Simulation summary

Rb6PAs [P-6m2] by PBE → E_f -0.2 eV atom⁻¹
Pd4VSi [Pmmn, orthorhombic] by PBE (remark: not the ground state) → E_f -0.3 eV atom⁻¹
BiPd [Pm-3m, cubic] by r2SCAN → E_f -0.2 eV atom⁻¹
Nb4WC2N3 [P-6m2, hexagonal] by PBE → E_f -0.8 eV atom⁻¹
Ru2Cu3Al5 [P4/mmm, tetragonal] by SevenNet-l3i5 (machine-learned potential) → E_f -0.5 eV atom⁻¹
PtAuZn2Ge2 [R3m] by PBEsol → E_f -0.2 eV atom⁻¹
Sc2LaAlO6 [R3, rhombohedral] by SevenNet-0 (machine-learned potential) → E_f -3.3 eV atom⁻¹
NiAl2 [Fm-3m, cubic] by r2SCAN → E_f -0.5 eV atom⁻¹
CuInSe2 [P-4m2] by PBEsol → E_f -0.4 eV atom⁻¹ [lab value: CuInSe2 (I-42d): formation enthalpy -200 kJ/mol]
B2 LaMg by rSCAN → E_f -0.1 eV atom⁻¹ [lab value: formation enthalpy -24.3 kJ/mol (β-brass type, 292 K)]
LaYCO [R3m] by MACE-MPA-0 (machine-learned potential) → E_f -1.7 eV atom⁻¹
ordered Sc0.5In0.25Ga0.25N [P4/mmm, tetragonal] by PBEsol → E_f -1.0 eV atom⁻¹
ordered Cd0.5Zn0.5Sn2O5 [Amm2, orthorhombic] by vdW-DF-cx (remark: doubtful: it includes the strain energy of another functional's geometry) → E_f -1.5 eV atom⁻¹
Au5Sb [R32] by PBE+D3(BJ) (remark: doubtful: it includes the strain energy of another functional's geometry) → E_f 0.0 eV atom⁻¹
tetragonal WO3 [P4/ncc, tetragonal] by PBEsol → E_f -2.2 eV atom⁻¹ [lab value: WO3 (P21/c): formation enthalpy -201.45 kcal/mol (298 K, yellow form)]
Ca2ScTaO6 [Pmm2, orthorhombic] by PBE → E_f -3.1 eV atom⁻¹
TaTiSi4 [Amm2] by r2SCAN (remark: doubtful: it includes the strain energy of another functional's geometry) → E_f -0.4 eV atom⁻¹
ZrTa2N3 [I4/mmm, tetragonal] by PBE → E_f -1.1 eV atom⁻¹
ordered In0.25Ga0.25Al0.5P [P3m1, trigonal], P3m1-type order, 10% pairs of dissimilar atoms by MACE-MPA-0 (machine-learned potential) → E_f -0.5 eV atom⁻¹
ordered In0.4Ga0.4Al0.2N [C222, orthorhombic] by PBE+D3 (remark: doubtful: it includes the strain energy of another functional's geometry) → E_f -0.6 eV atom⁻¹
NbWV2O8 [P2/m, monoclinic] by PBE → E_f -2.3 eV atom⁻¹
Fe3Sn [Fm-3m, cubic] by PBEsol → E_f 0.1 eV atom⁻¹
PtCo7Si4 [Pmm2, orthorhombic] by SevenNet-0 (machine-learned potential) → E_f -0.4 eV atom⁻¹
Sc5NiSb3 [P63/mcm, hexagonal] by LAK (remark: doubtful: it includes the strain energy of another functional's geometry) → E_f -0.7 eV atom⁻¹